DFT results

compound; space group; case; functional; ΔE_f [eV/atom]
HfZrTiN₃; P3̄m1, #164; P3̄m1 site ordering, fraction of unlike pairs = 0%; MACE-MPA-0 (machine-learned potential); -1.75
MnFe₃Pd₂Ni₂; P4mm, #99; -; PET-OMat-S (machine-learned potential); -0.04